Calculations on B2 N1 P1(11-20) surface (space group R3m) (5.8 Å thick film) with vdW-DF-cx (remark: doubtful: it includes the strain energy of another functional's geometry) yield a surface energy of 0.53 J/m².
With PBE, we obtain for C2 Hf1 Si1(11-20) surface (space group P3m1) (8.3 Å thick film) a mean distance to the nearest neighbour of 1.960 Å, a distance between the film's outermost nuclei of 7.182 Å and a shortest distance between two atoms of 1.787 Å.
Calculations on the neutral point defect V(P) in a sheet of As1 P1 Te3 (30 atoms/cell) with r2SCAN yield a work function of 4.92 eV.
Calculations on the (010) surface of Ge2N2O (space group Cmc21) (5.8 Å film) with PBEsol yield an ionization potential of 6.44 eV.